B3Se [#164] | r2SCAN+rVV10 | formation enthalpy 0.0 eV/atom
NaMgSb [#216] | r2SCAN | formation enthalpy -0.6 eV/atom
CaCu5O6 [#131] | r2SCAN+U | formation enthalpy -1.1 eV/atom
ordered CdTe0.25Se0.75 [#25] | r2SCAN+rVV10 | formation enthalpy -0.7 eV/atom
LaScCo2C2 [#4] | PBEsol | formation enthalpy -0.3 eV/atom
Ti3AuSb5 [C2/m] | r2SCAN+rVV10 | formation enthalpy -0.4 eV/atom
CrBi3As [Cc] | r2SCAN+rVV10 | formation enthalpy 0.1 eV/atom
Sn5C [#164] | r2SCAN | formation enthalpy 0.1 eV/atom
Ti4CO2 [#164] | r2SCAN+rVV10 | formation enthalpy -2.0 eV/atom
ordered Ga1.5Al0.5O3 [#15] | r2SCAN | formation enthalpy -2.4 eV/atom
Li5BiO [P21] | r2SCAN | formation enthalpy -1.2 eV/atom
LaAlSiS5 [#33] | r2SCAN+rVV10 | formation enthalpy -1.5 eV/atom
RbNaLaTaO5 [P4/nmm] | r2SCANh | formation enthalpy -3.0 eV/atom
BaO [#220] | r2SCAN | formation enthalpy -2.6 eV/atom [experiment: BaO (Fm-3m): formation enthalpy = -2.868 eV/atom]
Ga(CO3)F [#14] | r2SCAN+rVV10 | formation enthalpy -1.9 eV/atom
CaZr5C3 [P2/c] | r2SCAN | formation enthalpy -0.7 eV/atom
MgHfO3 [#148] | r2SCAN | formation enthalpy -3.4 eV/atom
Sr2CrOsO6 [P4/nnc] | r2SCAN+U | formation enthalpy -2.5 eV/atom
AlVSeS3 [#8] | r2SCAN+rVV10 | formation enthalpy -1.0 eV/atom
MnRhTe [#216] | r2SCAN | formation enthalpy -0.5 eV/atom
As2Se3 [R-3m] | r2SCAN+rVV10 | formation enthalpy -0.1 eV/atom [experiment: As2Se3 (rhomb): formation enthalpy = -102.5 kJ/mol (298 K)]
NiPd6InTe [C2/m] | r2SCAN | formation enthalpy -0.3 eV/atom
ScAl3Mo4O12 [#148] | r2SCAN+U | formation enthalpy -2.7 eV/atom
SiB20P20 [P1] | r2SCAN | formation enthalpy -0.5 eV/atom
Nb5CuB3 [Pmmn] | r2SCAN | formation enthalpy -0.5 eV/atom
Y2CoSe2F4 [#6] | r2SCAN+rVV10 | formation enthalpy -3.1 eV/atom
Mg4(BH4)(BO3)2F [#5] | r2SCAN+rVV10 | formation enthalpy -2.1 eV/atom
FeIr3 [I-43m] | r2SCAN | formation enthalpy 0.0 eV/atom
Fe3Sb2 [#194] | r2SCAN+rVV10 | formation enthalpy 0.1 eV/atom
Sb2TeS2 [#13] | optB86b-vdW | formation enthalpy -0.1 eV/atom
NbGe5 [#140] | r2SCAN | formation enthalpy 0.1 eV/atom
KSr5Ti4V2N12 [#99] | r2SCAN | formation enthalpy -1.4 eV/atom